Formula  Symmetry  System  Functional  Remark  Result
Ru  P6$_{3}$/mmc  decohesion at a (0001) layer of tantalum atoms substituting for ruthenium, Ta areal density 15.79 nm⁻², i.e. 1 per 2D primitive cell, uncharged cell, interlayer spacing 2.13 Å at the cut  RPBE on rescaled r2SCAN geometries  not checked against measurements; may be of another magnetic state  relaxed cleavage energy (sum over both faces) 4.97 J/m²
N$_{2}$H$_{4}$ adsorbed on Cl-terminated Ge(100)-(2×1) with one Cl per dimer atom  -  molecular adsorption, coverage 0.78 nm⁻²  rev-vdW-DF2//r2SCAN+rVV10  not checked against measurements  E$_{ad}$ (negative values indicate attraction to the surface) -0.66 eV
Si  -  N$_\text{Si}$-Au$_\text{Si}$ associate, spin magnetic moments of 2 and 1 μB in charge states 0 and -1, respectively  DD-r2SCAN  the spin is unsure  mass-weighted lattice relaxation ΔQ between the 0 and -1 charge states 2.34 amu^½ Å; maximum ionic displacement between the 0 and -1 charge states 0.12 Å
third transition state of the Si-O bond rupture mechanism in the wet etching of SiO$_{2}$ by aqueous HF$_{2}$⁻ (cluster model Si(OSiH$_{3}$)(OH)$_{2}$-OSiH$_{3}$)  -  6 further explicit waters, etchant at 1 mol/L, associative path; at this point: Si-O breaks  ωB97M-V/SMD//B3LYP-D4  -  WBI(Si–O_leaving) 0.22; q$_{IAO}$(central Si) 1.93 e; intrinsic atomic orbital (IAO) charge of the departing oxygen -0.87 e
the reaction CH3C(CH3)NCCH3* → CH3C(CH3)N* + CH3C* on Al-terminated NiAl(100)  -  -  rev-vdW-DF2  this method missed its lab check; a structure isn't fully relaxed  activation energy from the adsorbed reactant 0.77 eV
Cu  Fm$\bar{3}$m  cleavage along a (100) plane decorated with O interstitials, O areal density 3.92 nm⁻², i.e. 1 per 4 in-plane primitive cells, uncharged cell, interlayer spacing 1.79 Å at the cut  PBEsol on rescaled r2SCAN geometries  not checked against measurements  rigid ΔW$_{sep}$ per O atom (doped minus pure crystal) -1.70 eV; maximum traction under rigid separation (estimated at the r2SCAN peak-traction opening) 18.6 GPa; relative change in peak traction compared with the pure crystal, estimated at the r2SCAN peak opening -25.5 %
(0001) surface of β-Si$_{3}$N$_{4}$ bearing 6.0 F and 6.0 NH per nm²  -  one impact of a neutral 50 eV Ar atom, normal incidence, aimed 0.1 Å from the highest Si atom, on a line passing 0.93 Å from an F 1.1 Å above the top and 0.10 Å from an Si 0.1 Å below the top, slab at 0 K, depths below the host's highest atom, negative above it  r2SCAN molecular dynamics  one trajectory, not a mean  kinetic energy of the target slab 0.8 fs into the simulation 0.00 eV; kinetic energy of the target slab 5 fs into the simulation 0.00 eV; kinetic energy of the target slab 9.2 fs into the simulation 0.03 eV; kinetic energy of the target slab 13.6 fs into the simulation 1.53 eV; kinetic energy of the target slab 18.7 fs into the simulation 12.81 eV; kinetic energy of the target slab 25 fs into the simulation 19.57 eV
reaction Mo((CH3)3CN)2Cl2* → Mo((CH3)3CN)2Cl* + Cl* on Mo(110) precovered with 3.4 C2H5 per nm²  -  1.75 nm² surface supercell  r2SCAN+rVV10//rev-vdW-DF2  the same calculation in rev-vdW-DF2 missed its lab check on clean surfaces' barriers; it may split as it lands; the saddle has no imaginary mode on a rigid slab  activation energy from the adsorbed reactant 0.06 eV
SiC  P6$_{3}$mc  Li interstitial at the C core of the vacancy-type Frank partial, 4H polytype, b = 1/4[0001], line direction ⟨11-20⟩, fault plane (0001), lowest-energy core found, one defect every 12.3 Å along the line  HSE06 on r2SCAN geometries  the same calculation in r2SCAN missed its lab check in Si  E$_{b}$ to the dislocation (E$_{b}$ > 0 attractive), E$_{F}$ − E$_{VBM}$ = 0.74 eV 1.04 eV; E$_{b}$ to the dislocation (E$_{b}$ > 0 attractive), E$_{F}$ − E$_{VBM}$ = 2.27 eV 2.30 eV
amorphous Al2O3 on amorphous InGaZnO4  -  O vacancy (charge 0; 3.9 Å into the amorphous InGaZnO4 from the interface; nearest its centre are Ga at 1.4 Å, Zn at 1.8 Å and Ga at 2.1 Å) in a stack  PBEsol on HSE06 geometries  atoms' shifts narrowly missed their lab check; one small model of the interface; includes a wider rearrangement of the stack  defect-induced Ga 2p BE shift in the initial-state approximation (one atom, 2.7 Å from the defect center) -0.09 eV; defect-induced O 1s BE shift in the initial-state approximation (one atom, 2.8 Å from the defect center) -0.08 eV; defect-induced O 1s XPS binding energy shift in the initial-state approximation for an atom located 2.9 Å from the center of the defect, ranked 3rd of the 3 types there in descending order of value -0.41 eV; change in O 1s binding energy on introducing the defect (initial-state model, single-atom value, 2nd highest among 3 kinds of site 2.9 Å from the defect centre) -0.15 eV; initial-state O 1s BE shift due to the defect for the atom with the highest of 3 distinct values 2.9 Å from its center -0.09 eV; defect-induced O 1s BE shift in the initial-state approximation (one atom, 3.0 Å from the defect center) -0.14 eV
cation-terminated In$_{0.5}$Ga$_{0.5}$As(001)/Al$_{2}$O$_{3}$ heterostructure  -  O atom (bonded to 1 Ga at 1.83 Å, 1 Al at 1.86 Å and 1 In at 2.24 Å; 1.8 Å from the defect's centre; 0.4 Å into the amorphous Al2O3 from the interface) at a Ga dangling bond (backed by two As and one O) (charge +1; 0.8 Å into the In0.5Ga0.5As from the interface) in a stack  HSE06 hybrid DFT  one small model of the interface; the alloy is an ordered stand-in  q$_{IAO}$(O) in the ground state -0.79 e
amorphous SiO2 with 4.1 OH per nm²  -  etch step (*O)2SiF2 + HCl(g) + NH3(g) → (*O)SiClF2 + *OH + NH3(g) (HCl breaking the Si-O back bond, with NH3 as the proton's relay; once the site has reacted with 1 HF), at the Si that starts bonded to F at 1.57, F at 1.58, O at 1.60 and O at 1.61 Å, whose 1.61 Å bond breaks, 1.45 nm² cell  rev-vdW-DF2//r2SCAN+rVV10  r2SCAN+rVV10 missed its lab check on barriers; a higher saddle may lie on the way; one patch of a glass that a learned potential made; one site of one small amorphous model; the product is barely a minimum; the saddle covers only a later part of the step; the saddle covers only part of the step; the surface is metastable, as it has a lower form  reverse barrier from the adsorbed products 0.02 eV
GB diffusion of Al in fcc Ir, Σ9 (221)[1$\bar{1}$0] symmetric tilt boundary  -  -  DFT (PBEsol)  the same calculation in r2SCAN missed its lab check  E$_{m}$(Al_Ir–V_Ir) along [1$\bar{1}$0] 1.58 eV; E$_{m}$(Al_Ir–V_Ir) along [11$\bar{4}$] 1.81 eV; migration energy of the Al interstitial or interstitialcy along [1$\bar{1}$0] 1.03 eV; migration energy of the Al interstitial or interstitialcy along [11$\bar{4}$] 3.49 eV
slab model of the orthorhombic Pca21 HfO$_{2}$ (111) surface (free-standing, 2 cation layers)  -  polar c axis, 4 O replaced with F (2 F per O) on each face of a 45 Å² surface cell  r2SCAN on r2SCAN+rVV10 geometries  not checked against measurements  E(parent bulk) − E(monoclinic P21/c bulk) 61.7 meV per cation
H$_{3}$O⁺-assisted cleavage of the Si–N bond of Si(NH$_{2}$)F$_{2}$-NHSiH$_{3}$ (a Si3N4 model cluster) by H$_{3}$PO$_{4}$ in water  -  associative mechanism, 3 additional explicit waters, preformed etchant complex at 1 mol/L  ωB97M-V/C-PCM//B3LYP-D4  this method missed its lab check  ΔG of adduct intermediate IM4 with respect to the separate reactants at 25 °C -66.2 kJ mol⁻¹; ΔG of TS5 (Si–N cleavage) vs. separated reactants at 25 °C -16.2 kJ mol⁻¹; Gibbs free energy change from the separated reactants to the product complex at 25 °C -90.0 kJ mol⁻¹
a-InZnO (In:Zn = 1:2)  -  O atom (neighbours In at 2.10 Å (which has 4 O), Zn at 2.10 Å (4 O), In at 2.14 Å (5 O), In at 2.59 Å (5 O); 2.38 Å from the defect) at an O vacancy with one H 2.4 Å away (charge 0; as H on metal; the missing O was bonded to 2 In and 1 Zn; the metals nearest to the vacant site are In at 1.8 Å, Zn at 1.8 Å, In at 2.4 Å, In at 3.1 Å and Zn at 3.7 Å)  LAK on r2SCAN geometries  a learned potential made the glass; this form is never the stable one in HSE06  local s spin magnetization inside the PAW sphere 0.005 electrons; atomic p spin population (PAW sphere) 0.048 electrons